Computed values

compound  system  theory  remark  result
clean W(110) surface  reaction MoO2Br2 → MoO2Br* + Br* at a full inhibitor layer of bis(dimethylamino)dimethylsilane (bound by SiMe2(NMe2)2 → SiC4H12N* + C2H6N*; 1.3 per nm²), 1.48 nm² slab cell, gas phase at 10 Pa  transition-state theory on optB88-vdW//r2SCAN+rVV10  not checked against measurements; a lower path may exist; from a constrained structure, not a true saddle; the inhibitors move aside, over an unknown barrier; the top may be a constrained point on the way into the layer; with estimated vibrations  log10 of the rate constant from the adsorbed state in s⁻¹ at 400 °C 9.8
clean Cu(100) surface  reaction Ru(EtCp)2 → C14H17Ru* + H* (by C-H scission; Ru(EtCp)2 = bis(ethylcyclopentadienyl)ruthenium) at a full inhibitor layer of (dimethylamino)trimethylsilane (bound by SiMe3(NMe2) → SiC5H14N* + ½ H2; 2.0 per nm²), 1.01 nm² of surface per supercell  optB88-vdW//r2SCAN+rVV10  not checked against measurements; crowded by its periodic images  activation energy from the adsorbed state 2.33 eV